First-principles data

compound	space group	theory	ΔE_RPA (this structure minus the other) [meV per atom]
IrPTe	#61	the RPA on two polymorphs (on r2SCAN's orbitals)	43
rock-salt HfN	-	the RPA on two polymorphs (on r2SCAN's orbitals)	31